First-principles data

Bi$_{3}$SbTe$_{6}$ [R$\bar{3}$m, rhombohedral], F-for-Te substitution, ordered compound, not a random alloy, Wyckoff site 3a, 6 × Bi at d$_{avg}$ = 3.26 Å by r²SCAN+rVV10 => Bader charge of the F atom in charge state +1 -0.81 e, Bader charge of the F atom in charge state -1 -0.82 e
CH$_{3}$CHO on Al-terminated NiAl(100) by RPBE//rev-vdW-DF2 (remark: the same calculation in rev-vdW-DF2 missed its lab check) => ΔE$_{ads}$ (negative for stable adsorption) -1.64 eV, E$_{form}$ (ref. CH$_{4}$(g), H$_{2}$O(g), H$_{2}$(g)) 1.07 eV
CF$_{3}$C(O)CC(CF)O(ads) → CF$_{3}$C(O)CCO(ads) + CF(ads) on Rh(100) by optB88-vdW//rev-vdW-DF2 (remark: the same calculation in rev-vdW-DF2 missed its lab check) => barrier height from the adsorbed reactant to the transition state 0.88 eV
the reaction Mo(C6H6)* → Mo(cyclo[CCHCHCHCHCH])* + H* on Si-terminated Mo3Si(110) precovered with 17.7 Si per nm², 1.35 nm² cell by RPBE//rev-vdW-DF2 (remark: the surface itself rearranges; the layer rearranges into a lower form than its reference; the barrier may be far too high, as the path may not begin at the reactant's lowest pose; the search may have missed a lower arrangement of the layer; the barrier may be too low, as DFT didn't follow the whole path) => reverse activation energy relative to the separately adsorbed products 1.31 eV
HfSSe (Se-Hf-S from the bottom) on HfS$_{2}$ at an upper-layer sliding of 7/12 of the long cell diagonal from AbC CbA stacking, heterostructure strained to a common lattice, labels start at the bottom plane, capital letters mark anions, AbC AcB stacking sits at 1/3 by r²SCAN+rVV10 (remark: not checked against measurements) => ΔE vs. AbC AcB stacking 8.76 meV per unit cell, distance from the top atomic plane of the lower layer to the bottom atomic plane of the upper layer 3.202 Å, electrostatic potential of the top vacuum region relative to the bottom one -0.1 mV
aqueous cleavage of the Si-O bond of Si-OH at a bridgehead of the cage Si(OSiH2O)3SiH (a cluster model of SiO2) by water (helped by H3PO4), 3 additional explicit water molecules, 1 M etchant, associative mechanism by r²SCAN-D4/SMD//B3LYP-D4 (remark: this method missed its lab check; the change with temperature is unreliable) => per-bond log10 TST rate (rate in s⁻¹) for 1 M etchant at T = 80 °C 1.3, per-bond log10 TST rate (rate in s⁻¹) for 1 M etchant at T = 160 °C 1.3
the aqueous cleavage of the Ge-O bond of Ge(GeH3)2(OH)-OGeH3 (a cluster model of germanium's native oxide) by OH⁻, 3 further explicit waters, etchant at 1 mol/L, associative path by ωB97M-V/C-PCM//B3LYP-D4 (remark: this method missed its lab check; the change with temperature is unreliable) => per-bond log10 TST rate (rate in s⁻¹) for 1 M etchant at T = 80 °C 6.2
bare RuO$_{2}$(110) surface, etch step CF4(g) → CF3 (on 1 Ru) + F (on 1 Ru), where the CF3 is held only through its F, with no bond from its C to the surface (CF4 breaking its C-F bond), simulation cell with a 1.18 nm² cross-section parallel to the surface by r²SCAN+rVV10 (remark: r2SCAN+rVV10's magnetism here may be an artefact) => transition-state Bader charge of the reacting C atom 2.16 e, transition-state Bader charge of the reacting F atom -0.57 e
zinc-blende gallium monoarsenide, O-H pair (O$_{\mathrm{As}}$–H$_{\mathrm{i}}$), charge +1, spin 1/2, about Cs symmetry, nucleus: As with 4 Ga at 2.45 Å, 6.09 Å from the atom with the most spin, mean of 2 alike by PBEsol on HSE06 geometries (remark: this charge is never the stable one) => atomic spin population (Voronoi partitioning) 0.018 electrons
a-HfO$_{2}$/a-InGaZn$_{4}$O$_{7}$ stack, O atom (bonded to 1 Ga at 1.88 Å, 2 Zn at 1.97 to 2.02 Å and 1 Hf at 2.30 Å; 2.6 Å from the defect's centre; 0.8 Å into the amorphous InGaZn4O7 from the interface) at an O vacancy with added F (charge +1; 1.8 Å into the amorphous HfO2 from the interface) in a stack by HSE (remark: one small model of the interface) => O IAO charge (ground state) -1.07 e
tetragonal strontium titanium oxide, Re-for-Ti substitution, total spin moment of 0 μB in the +3 charge state and 1 μB in the +2 charge state by r²SCAN (remark: depends on the cell's size; may include a distortion of the host itself; such values missed their lab check) => PL band width W(0 K) for hole capture by the +2 state 0.52 eV
bare TiN(100) surface, C atom (in C9H21O3Ti; bonded to H, O and 2 C; one of 3 alike) of the adsorbed product of the step Ti(OiPr)4 → Ti(OiPr)3* + OiPr*, at a coverage of 0.86/nm² by RPBE ΔSCF on r²SCAN+rVV10 geometries (remark: its lab check passed, but had no case like this; not fully relaxed in its magnetic state; the product may have lower forms; the hole is probably overscreened in this small cell) => binding energy of the C 1s photoemission line (zero at the Fermi level, calibrated using one measured line) 287.65 eV
amorphous InGaZnO4, In atom (with a share of the trapped electrons; neighbours O at 2.10, 2.28 and 2.30 Å; nearest metal Zn at 2.63 Å; 2.08 Å from the defect) at an O vacancy holding one H (charge -1; as H on metal; the missing O was bonded to 2 In and 2 Zn; nearest metals Zn at 1.8 Å, Zn at 2.0 Å, In at 2.1 Å, In at 2.6 Å and Zn at 3.8 Å) by HSE06 ΔSCF on r²SCAN geometries (remark: not checked against measurements; a learned potential made the glass; it may ionize in a larger cell; metals trap two of the electrons, and in HSE06 such forms are almost never as stable as charge +1; without the cell's charged background, about 0.2 eV higher per unit of positive charge) => In 3d XPS binding energy shift vs. the mean over In atoms in the defect-free film -0.78 eV
amorphous In-Zn oxide (In:Zn = 1:2), Zn atom (bonded to 4 O; to 5 O without the defect; 2.94 Å from the defect) at an O vacancy (charge +2; the missing O was bonded to 2 In and 2 Zn; nearest metals In at 2.4 Å, Zn at 2.5 Å, Zn at 2.7 Å, In at 2.8 Å and Zn at 2.9 Å) by HSE06 on r²SCAN geometries (remark: such values missed their lab check; a learned potential made the glass; includes a lasting rearrangement of the glass) => ⁶⁷Zn NMR quadrupolar coupling parameter C_Q 20.0 MHz
pristine Mo(110) slab, band of the symmetric C-H stretch of CH3 bonded to three Mo (one mode per cell) at the reacting site after the step NMe2* → NMe* + CH3* (earlier: NMe2 is adsorbed alone), cell covering 1.1 square nanometres by rev-vdW-DF2 (remark: such values missed their lab check in r2SCAN+rVV10; the product may have lower forms) => harmonic wavenumber 2652 cm^-1
alpha-gallium mononitride, Sr-for-Ga substitution, charge +1, spin 1, about Cs symmetry, nucleus: Ga with 4 N at 1.91 to 1.96 Å, 1.96 Å from the atom with the most spin, mean of 2 alike by r²SCAN on HSE06 geometries => e²qQ/h for ⁶⁹Ga 19.2 MHz, atomic spin population (Voronoi partitioning) -0.008 electrons